DFT results

crystal, space group, theory, reaction energy for release of solid selenium [eV per Se atom], mass fraction released as Se in the first step [%]
ZrSeS, "P3m1, no. 156", r2SCANh, 1.24, 9.8